DFT results

1. rhombohedral K-Cu-Bi compound K3Cu3Bi2 (space group #166): r2SCAN+rVV10 crystal density 5.33 g cm⁻³, E_hull (compound itself excluded from the hull) 155 meV per atom, cohesive energy E_c 2.68 eV per atom
2. triclinic Sn2SiSF6 (space group #1): r2SCAN+rVV10 with independent particles and HSE06's gap, at long wavelengths long-wavelength birefringence in the independent-particle approximation 0.271, static refractive index in the independent-particle approximation 1.93
3. orthorhombic HfNiSb (hafnium nickel antimonide) (space group #62): r²SCAN density of states at the Fermi level 0.477 per eV per atom
4. cubic Li-Au-Sn compound LiAuSn (space group #216): r²SCAN optical transmission window width above the lowest-energy plasmon 0.00 eV, width of the energy window where the principal components of Re ε differ in sign 0.00 eV, C* 11, L* colour parameter 93, redness (a*) -3, CIELAB b* 11
5. WMo2Se4S2 (space group Amm2): r²SCAN crystal density 6.02 g cm⁻³, E_hull (compound itself excluded from the hull) 19 meV per atom, cohesive energy E_c 4.70 eV per atom
6. LiPt2Zn (space group Fm-3m): GGA-PBEsol mean atomic volume 13.1 Å^3/atom
7. PrPdSi3 (space group I4mm): r²SCAN compression modulus 115 GPa
8. orthorhombic BiThTe (bismuth thorium telluride) (space group #71): r2SCAN+rVV10 mean atomic volume 33.6 Å^3/atom
9. tetragonal ZnBeS2 (zinc beryllium sulfide) (space group #122), temperature: 300, bands: hse06, carriers: holes, doping: 19: strained cells' levels (r2SCAN, without spin-orbit coupling) deformation potential E_def of the valence band 1.4 eV
10. rhombohedral manganese(III) bromide (space group #167): r2SCAN+U+rVV10 heat of formation -0.81 eV per atom
11. tetragonal Tl2HgSnS4 (thallium mercury tin sulfide) (space group #121): HSE mean atomic volume 26.8 Å^3/atom
12. cubic Cu-Be-Al compound Cu2BeAl (space group #225): r²SCAN plasma frequency anisotropy ω_p,mid/ω_p,max along the principal axes 1
13. orthorhombic LiThCuP2 (lithium thorium copper phosphide) (space group #62): DFT-LDA crystal density 7.24 g cm⁻³, density of states at the Fermi level 0.10 per eV per atom
14. Ta2AlC MAX phase, wavelength: 633, thickness: 10: r2SCAN+rVV10, for the best-conducting or the mean polarisation lowest plasmon resonance energy (max-conductivity or avg. polarization) 21.45 eV
15. monoclinic ThWO4(TeO3) (space group #14): r²SCAN effective mass of electrons 2.25 m₀
16. triclinic Li5Nb5W3O24 (lithium niobium tungsten oxide) (space group #1): r2SCAN, of the electrons alone, at long wavelengths RI 2.254, n_max − n_min 0.062